* monoclinic NiIrSe4 [C2/m]: HSE06+D3(BJ) density of states within about 0.4 eV of the Fermi level 0.294 states/eV per atom
* trigonal Sn2Ge3C [P3m1], (11-20) surface, film 3.9 angstroms in thickness: HSE06 (remark: doubtful: this k-mesh is coarse for a metal) electron affinity 4.02 eV
* monoclinic BiMnS2Br [C2/m], (100) surface, film 18.7 angstroms in thickness: r2SCAN+rVV10 (remark: not the ground state) electron affinity 3.92 eV
* trigonal AlMo3W2N6 [P3m1], neutral missing W atom (site 2 of 2), 48-atom host supercell: r2SCAN density of states within about 0.4 eV of the Fermi level 0.497 states/eV per atom
* tetragonal Nb2TaGe2 [P4/mbm], In substitutional on Ge, 1 out of 12: PET-OMAD-S (machine-learned potential) substitution energy 1.83 eV
* Ca2Pd3Si [R-3m]: HSE06 formation energy -0.91 eV per atom
* monoclinic CoLa2Ge2 [C2/m]: HSE06 density of states within about 0.4 eV of the Fermi level 0.488 states/eV per atom
* tetragonal AlCo4Ti3 [P4/mmm]: PBEsol+DMFT largest lasting moment of a d shell in the paramagnet 0.399 μB, largest instantaneous moment of a d shell 1.608 μB
* Ruddlesden-Popper Ba2SnO4 [I4/mmm]: HSE06 calculated widest gap near the Fermi level 4.449 eV, calculated gap between filled and empty levels 4.449 eV
* rhombohedral ordered Ga0.6Al0.4P0.6Sb0.4 [R3m]: MACE-MPA-0 (machine-learned potential) formation energy -0.30 eV per atom
* FrZnBi [P-6m2], (11-20) surface, 9.4 Å film: PET-MAD-S 1.6 (machine-learned potential) surface energy 0.30 J/m²
* hexagonal TiNi6SiGe3 [P-6m2]: HSEsol volume 12.0 Å³ per atom
* orthorhombic HfSbTe [Immm], (100) surface, film 3.8 angstroms in thickness: HSE06 electron affinity 3.87 eV
* monoclinic Sn5BaTe6 [C2/m], (010) surface, film 20.4 angstroms in thickness: HSE06 (remark: doubtful: it includes the strain energy of another functional's geometry) surface energy 0.31 J/m²
* tetragonal PtCs2F4Cl2 [I4/mmm]: SevenNet-0 (machine-learned potential) bulk modulus 12 GPa
* monoclinic NbAsTe [C2/m], W substitutional on Nb, 1 out of 10: HSE06 substitution energy 2.27 eV
* monoclinic NiPdCoFe3 [Pm]: PBEsol+DMFT largest lasting moment of a d shell in the paramagnet 2.356 μB, largest instantaneous moment of a d shell 2.649 μB
* Ti5TaIn4 [P4/mmm]: r2SCAN density of states within about 0.4 eV of the Fermi level 0.869 states/eV per atom
* monoclinic Ga3SiCPN2 [Pm]: r2SCAN mean distance from N to its 4 nearest neighbours 1.966 Å, mean distance from P to its 4 nearest neighbours 2.229 Å
* Si4C [C2/m], neutral Si vacancy (site 2 of 4), 30-atom cell, Si-rich: SCAN+rVV10 (remark: doubtful: it includes the strain energy of another functional's geometry) formation energy 2.39 eV
* BaIrRhB2 [I-4m2], P substituting for B, 1 in 10: HSE06 substitution energy -1.18 eV
* NaAcPo2 [R-3m], (11-20) surface, 9.6 Å film: HSE06 calculated band gap 1.98 eV
* rhombohedral Zn2CaTeO6 [R3], Cu substitutional on Zn (site 1 of 2), 1 out of 8: r2SCAN+rVV10 net spin moment of the cell 1 μB, largest spin moment on one atom 0.685 μB
* orthorhombic Rh5SrP2 [Immm]: r2SCAN formation energy -0.77 eV per atom
* Ga8Se5S3 [P3m1]: HISS calculated widest gap near the Fermi level 2.284 eV, calculated gap between filled and empty levels 2.284 eV
* cubic TiZn2O4 [Fd-3m], neutral missing Zn atom, supercell size: 28 atoms, reference: pure elements: HSE06 (remark: doubtful: it includes the strain energy of another functional's geometry) formation energy 7.35 eV
* monoclinic PbFrSb [C2/m], (010) surface, film 9.2 angstroms in thickness: SG4 density of states within about 0.2 eV of the Fermi level 0.297 states/eV per atom
* tetragonal Ga2Zr2Hf [P4/mbm]: HSE06 elastic constant C44 106.1 GPa, Poisson's ratio (Hill average) 0.238, longitudinal speed of sound in a polycrystal 5.156 km/s, transverse speed of sound in a polycrystal 3.023 km/s, elastic Debye temperature 369.3 K
* orthorhombic BiCu3S4 [Pmn2_1], (010) surface, film 13.0 angstroms in thickness: BEEF-vdW work function 4.99 eV
* orthorhombic TaZrCrC3 [Imm2]: PBEsol longitudinal speed of sound in a polycrystal 7.269 km/s, transverse speed of sound in a polycrystal 4.279 km/s, elastic Debye temperature 638.4 K
* V4W5 [C2/m]: PBEsol lowest optical phonon at the zone centre (negative if imaginary) 114.2 cm⁻¹
* Ba2MgPd4In3 [C222], Rb substituting for Ba, 1 in 6: r2SCAN density of states within about 0.4 eV of the Fermi level 0.487 states/eV per atom